DFT results

amorphous InGaZnO4 with 6.9 OH per nm², band of the O-H stretch of hydrogen-bonded OH bonded to In and Zr (one mode per cell) at the reacting site after the step O-ZrCl3* + H2O → O-ZrCl2(OH)* + HCl (earlier: ZrCl4 binds at O-H and loses Cl as HCl), 1.2 nm² cell by rev-vdW-DF2 (remark: one small patch, and a learned potential made the glass; other bonds also changed, which the equation doesn't show; the product may have lower forms) -> mean length of the stretching bonds 1.011 Å
monoclinic HfO<sub>2</sub> with a fluorinated (001) face carrying bridging fluorine at an areal density of 7.6 nm⁻², Mo atom (in F5Mo; bonded to 5 F, and to O of the surface) of reacted MoF6 (split into F5Mo (on Hf and O) and F (on Hf)), coverage 0.95 per nm² by r2SCAN ΔSCF on r2SCAN+rVV10 geometries (remark: not checked against measurements; one of several forms of this termination; the surface is metastable, as it has a lower form; other products may be lower; less sure for a transition metal in a compound) -> initial-state part of the Mo 3d5/2 shift (relative to Mo bonded to 6 F in gaseous MoF6) -0.51 eV
amorphous oxide with a metal composition of In:Ga:Zn = 2:3:1, O atom (bonded to 2 In and 1 Ga; 3.92 Å from the defect) at interstitial H (charge -1; as a hydroxyl; nearest metals Ga at 2.4 Å, Zn at 2.6 Å, In at 2.8 Å, Ga at 3.0 Å and Ga at 3.1 Å) by DFT (r2SCAN) (remark: such values missed their lab check; a learned potential made the glass; metals trap two of the electrons, and in HSE06 such forms are almost never as stable as charge +1; includes a lasting rearrangement of the glass) -> quadrupole coupling C_Q of ¹⁷O 5.98 MHz, field-gradient asymmetry η 0.10
F_Se point defect in unsupported puckered 2D GeSe by r2SCAN+rVV10 + spin-orbit coupling (remark: such values missed their lab check) -> transition level above valence band (+1/0) 0.52 eV, transition level below conduction band (+1/0) 1.05 eV, transition level relative to the vacuum level (+1/0) -4.45 eV
amorphous Ga-Zn oxide (Ga:Zn = 1:1), O atom (of a hydroxyl; neighbours Ga at 1.88 Å (which has 5 O), Zn at 2.12 Å (4 O); H at 0.970 Å; 0.97 Å from the defect) at interstitial H (charge +1; as a hydroxyl; nearest metals Ga at 2.4 Å, Zn at 2.7 Å, Ga at 2.8 Å, Zn at 2.8 Å and Ga at 3.4 Å) by LAK ΔSCF on r2SCAN geometries (remark: a learned potential made the glass; without the cell's charged background, about 0.2 eV higher per unit of positive charge) -> core-level O 1s binding-energy shift (relative to its element's mean in the defect-free film) 1.83 eV
hexagonal La<sub>2</sub>O<sub>3</sub> in P-3m1, Mg<sub>La</sub> defect by DD-RSH-CAM (remark: a further charge may be stable; this method missed its lab check) -> highest stable charge 2 e, lowest stable charge -1 e
wurtzite ZnO in P63mc, Rh on Zn's site, neutral, 3 unpaired electrons, 1e20 defects/cm³ by r2SCAN + T-matrix and Boltzmann transport (remark: this method missed its lab check; leaves out scattering by the defect's spin or reorientation) -> lattice thermal conductivity at 300 K (perpendicular to c) 29.7 W/(m K), lattice thermal conductivity at 300 K (along c) 34.0 W/(m K)
symmetrically dimerized bare diamond(100)(2×1) surface, C atom (in C4H12NSi; bonded to 3 H and N; one of 2 alike) of reacted SiMe3(NMe2) (split into C4H12NSi (on C) and CH3 (on C)), coverage 0.99 per nm² by r2SCAN+rVV10 (remark: other products may be lower) -> shortest bond length C-H 1.09 Å, longest bond length C-H 1.10 Å, bond length C-N 1.46 Å, height above the adsorbate-free surface's top heavy atom 2.8 Å